{"compound": "Co₃Al", "space_group": "Fm-3m, no. 225", "method": "r2SCAN meta-GGA", "DOS near EF (about ±0.4 eV) [states/eV per atom]": 0.806, "electron spin polarization in an energy window around EF [%]": -62.27, "largest on-site spin moment [μB]": 2.018}
{"compound": "Cr3Sn", "space_group": "Pm-3n", "method": "HSE06 hybrid DFT", "DOS near EF (about ±0.4 eV) [states/eV per atom]": 0.613}
{"compound": "Hf₂Nb₂C₂SeS", "space_group": "P3m1, no. 156", "system": "2 + 2 superlattice", "method": "r2SCAN+rVV10", "DOS near EF (about ±0.4 eV) [states/eV per atom]": 0.330}
{"compound": "Ti₄Zn₂ON", "space_group": "C2/m, no. 12", "system": "2 + 2 superlattice", "method": "GGA-PBEsol", "DOS near EF (about ±0.4 eV) [states/eV per atom]": 0.597}
{"compound": "LaCoCuSi2", "space_group": "P4/nmm", "method": "OFR2", "DOS near EF (about ±0.4 eV) [states/eV per atom]": 0.650}
{"compound": "tetragonal dimolybdenum boride", "method": "WC", "DOS near EF (about ±0.4 eV) [states/eV per atom]": 0.655}
{"compound": "ZnPbBi₂", "space_group": "P4/mmm, no. 123", "method": "HSE06 hybrid DFT", "DOS near EF (about ±0.4 eV) [states/eV per atom]": 0.455}
{"compound": "Cu₃Ru₃Ir₂", "space_group": "P-3m1, no. 164", "system": "2 + 2 superlattice", "method": "OFR2", "DOS near EF (about ±0.4 eV) [states/eV per atom]": 0.842}
{"compound": "BaSrAu₂Si₂", "space_group": "P-6m2, no. 187", "system": "2 + 2 superlattice", "method": "HSE06 hybrid DFT", "DOS near EF (about ±0.4 eV) [states/eV per atom]": 0.469}
{"compound": "CdO (cadmium oxide)", "space_group": "Fm-3m, no. 225", "method": "PBEsol+D3(BJ)", "DOS near EF (about ±0.4 eV) [states/eV per atom]": 0.276}
{"compound": "Hf₂V₂FeRuNi₂", "space_group": "Pmm2, no. 25", "system": "2 + 2 superlattice", "method": "GGA-PBEsol", "DOS near EF (about ±0.4 eV) [states/eV per atom]": 1.044}
{"compound": "YNi", "space_group": "P6₃/mmc, no. 194", "method": "HSE06 hybrid DFT", "DOS near EF (about ±0.4 eV) [states/eV per atom]": 0.410}
{"compound": "B27-titanium monoboride", "method": "MS1", "DOS near EF (about ±0.4 eV) [states/eV per atom]": 0.495}
{"compound": "ZrTiTe₄", "space_group": "P2/m, no. 10", "method": "vdW-DF-C09", "DOS near EF (about ±0.4 eV) [states/eV per atom]": 0.461}
{"compound": "Ti₂W₂C₃", "space_group": "C2/m, no. 12", "method": "GGA-PBEsol", "DOS near EF (about ±0.4 eV) [states/eV per atom]": 0.340}
{"compound": "YCoFeSiGe", "space_group": "P-4m2, no. 115", "system": "1 + 1 superlattice", "method": "LAK", "DOS near EF (about ±0.4 eV) [states/eV per atom]": 0.526}